First-principles data

At the PBEsol level, the band of the Sb-H stretch of SbH2 bonded to Si (the lower in wavenumber of 2 such; one mode per cell) at the reacting site after the step SbH3(g) → SbH2* + H* (at the two atoms of one dimer (bare Si and bare Si)) on clean, 2×1-reconstructed (001) face of silicon (in-plane cell area of 2.4 nm²) (remark: the product may have lower forms) shows a harmonic frequency of 1746 cm^-1.